compound & system & method & electron affinity [eV] \\
\hline
CdTe & (110) film, about 12 Å thick & GGA-PBE & 4.05 \\